Calculated properties

DFT-r2SCAN predicts that ZnMnO3 in R3c has a formation enthalpy of -1.81 eV per atom. r2SCAN+rVV10 gives Ba3GeO in Pnma a mean atomic volume of 30.5 Å³/atom.